DFT results

The etch step (*O)3Si(OSi(CH3)3) + H2O(g) → (*O)3Si(OH) + Si(CH3)3(OH)(g) (H2O replacing OSi(CH3)3) on amorphous SiO2 with 2.1 OSiMe3 and 2.1 OH per nm² (at the Si that starts bonded to O at 1.59, O at 1.61, O at 1.65 and O at 1.65 Å, whose 1.59 Å bond breaks, 1.45 nm² cell) was studied in r2SCAN+rVV10 (remark: one patch of a glass that a learned potential made; one site of one small amorphous model), where its ΔE_ZPE, adsorbed reactant to TS equals -0.08 eV, its ΔZPE (separated reactants → TS) equals 0.00 eV, its zero-point vibrational energy (ZPVE) correction to the pre-reaction adsorption energy equals 0.07 eV and its zero-point energy correction to the reaction energy from separated reactants to separated products equals 0.07 eV.